Simulation summary

With r2SCAN ΔSCF on r2SCAN+rVV10 geometries, we obtain for a C atom (bonded to 3 F and C; C-F 1.32 to 1.38 Å, C-C 1.56 Å) of intact adsorbed hexafluoroacetylacetone (enol) on hydroxylated monoclinic HfO2(001), with 7.6 bridging OH per nm² (coverage 0.95 per nm²) (remark: its lab check passed, but had no case like this; at best metastable, as a reacted form is lower) a C 1s core ionization energy (relative to the vacuum level of the surface with no adsorbate, calibrated using one experimental peak) of 297.80 eV.
Calculations on a C atom (in C10H15Sr; bonded to 3 C and Sr; one of 5 alike) of reacted Sr(C5Me5)2 (split into C10H15Sr (on O) and C10H16 (with H from the slab, with no bond to the surface)) on hydroxylated α-cristobalite SiO2(101) (single silanols, 4.9 OH/nm²) (θ = 0.61 nm⁻²) with HSE06 ΔSCF on r2SCAN+rVV10 geometries (remark: its lab check passed, but had no case like this; other products may be lower) yield a C 1s core ionization energy (relative to the vacuum level of the surface with no adsorbate, calibrated using one experimental peak) of 288.60 eV.
Calculations on a C atom (bonded to 2 H, N and C; 3.3 Å above the adsorbate-free surface's top heavy atom; one of 2 alike) of intact adsorbed Ta(NtBu)(NEt2)3 on bare α-Al2O3 (0001) substrate (θ = 0.73 nm⁻²) with r2SCAN ΔSCF on r2SCAN+rVV10 geometries (remark: its lab check passed, but had no case like this; partly dissociated, with a bond stretched by over 18%) yield a C 1s core ionization energy (relative to the vacuum level of the surface with no adsorbate, calibrated using one experimental peak) of 290.75 eV.
Calculations on a C atom (bonded to H and C, and to 3 Cu of the surface; one of 2 alike) of intact adsorbed C2H2 on adsorbate-free Cu (111) facet (θ = 1.14 nm⁻²) with RPBE ΔSCF on r2SCAN+rVV10 geometries yield a C 1s BE (vs. E_F, one-point calibration to experiment) of 283.64 eV.